First-principles data

Within HISS, N_O with added H near the a-Al₂O₃/a-InGaZn₄O₇ interface (within non-crystalline InGaZn₄O₇, 6.4 Å from interface no. 1) (remark: one site in one model; includes a wider rearrangement of the stack; an unsure charge correction; the same calculation in HSE06 missed its lab check) is found to have a thermodynamic charge-state transition energy (+6/+5) measured from the valence band top of amorphous InGaZn₄O₇ of 1.53 eV and a thermodynamic charge-state transition energy (+6/+3) measured from the valence band top of amorphous InGaZn₄O₇ of 1.70 eV. gallium on the hafnium site near the interface of a-HfO₂ on a-InGaZn₄O₇ (2.1 Å from interface 2 in a-HfO₂, coordinated by 8 O) was studied in r2SCAN (remark: one site in one model; a metastable level in HSE06; involves a charge at which the stack's own anions bond to each other; the same calculation in HSE06 missed its lab check), where its thermodynamic charge-state transition energy (+1/0) measured from the valence band top of amorphous InGaZn₄O₇ equals 1.26 eV.